Calculated properties

At the r²SCAN level, Cu<sub>5</sub>Ca [P6/mmm] shows a volume per atom of 14.7 Å³/atom.

According to r²SCAN, TiSiTe [P4/nmm] has a room-temperature resistivity of 17.5 micro-ohm cm.